DFT results

BaCaAg$_{2}$TeSF$_{2}$ [No. 44] | DFT-PBEsol (remark: doubtful: the cell and its end members may not have kept one structure) | energy of mixing ΔE$_{mix}$ (reference states: BaCaAg$_{2}$Te$_{2}$F$_{2}$ and BaCaAg$_{2}$S$_{2}$F$_{2}$, both in space group P4mm): 23.66 meV/atom
CeSbTe [P4/nmm], (101) surface, 7.8 Å film | DFT (r2SCAN) | E$_{surf}$: 0.6 J/m²
YMnNiGe$_{2}$ [No. 119] | SevenNet-0 (machine-learned potential) | shear modulus (VRH average): 31.95 GPa | E$_{Hill}$: 87.38 GPa | elastic constant C$_{11}$: 152.5 GPa | elastic constant C$_{12}$: 91.37 GPa | elastic constant C$_{13}$: 89.94 GPa | elastic constant C$_{33}$: 142.1 GPa
LiMoOsAl [No. 216], neutral Al-on-Li antisite defect, 32-atom cell, from the pure elements | DFT (r2SCAN) | formation enthalpy: 0.2 eV
CsTlBr$_{4}$ [No. 19], Se on the Br site (site 1 of 4), 3.12% Se | r²SCAN+D3(BJ)-ATM | cell spin magnetic moment: 1 Bohr magnetons | maximum site-projected spin moment: 0.586 Bohr magnetons
RbScTl$_{2}$I$_{6}$ [No. 146], Mg on the Tl site (site 1 of 2), 1 in 6 | r²SCAN+rVV10 | cell spin magnetic moment: 1 Bohr magnetons | maximum site-projected spin moment: 0.561 Bohr magnetons
(10$\bar{1}$0)-oriented TiNbNi$_{2}$Zn$_{2}$ surface [No. 164], 14.7 Å film | r²SCAN+rVV10 | calculated E$_{gap}$: 0.0 eV
Mg2CuTeO6 [P1], neutral Mg vacancy (6-fold site), 30-atom cell | DFT (r2SCAN) | average outward movement of the atoms coordinating the defect site: 0.145 Å | largest host-atom relaxation distance: 0.266 Å
NbMo2ReS8 [Imm2], neutral S vacancy (site 4 of 4), 24-atom cell | r²SCAN+D3(BJ) | calculated widest band gap in the vicinity of the Fermi level: 0.404 eV | calculated HOMO-LUMO energy gap ΔE$_{HL}$: 0.404 eV
La$_{6}$BiSb$_{3}$Te$_{2}$ [No. 2], Ba on the La site (next to 1 Bi, 3 Sb and 2 Te), 1 in 18 | DFT-PBEsol | energy of substitution: 0.3 eV
hexagonal InGaO$_{3}$ [No. 194], Fe on the Ga site, 1 in 6 | hybrid DFT (HSE06) | cell parameter a: 3.324 Å | unit cell dimension c: 12.09 Å | mean distance between the dopant and its 5 nearest neighbours: 1.961 Å | ΔV$_{atom}$/V$_{atom}$: 0.413 %
Y$_{2}$O$_{3}$, (001) slab, about 13 Å thick, with Sc for the outermost Y | DFT-PBEsol | ionization potential (IP): 5.4 eV
HfMoSi$_{4}$ [No. 123], neutral Si vacancy (9-fold site), 24-atom cell | DFT-PBEsol | electronic density of states near the Fermi level (within about 0.4 eV): 0.391 states/eV per atom
InGa$_{3}$Se$_{4}$ [No. 8], nanosheet, 1 layer | HSE06+D3 | cleavage energy E$_{cl}$: 0.2 J/m²
Mg$_{5}$LaAg$_{4}$ [No. 123], neutral Ag self-interstitial, 40-atom cell, from the pure elements | DFT-PBEsol | formation enthalpy: 0.8 eV
BiAs$_{3}$S$_{6}$ [No. 11], nanosheet, 2 layers | N12 | ionization potential (IP): 5.0 eV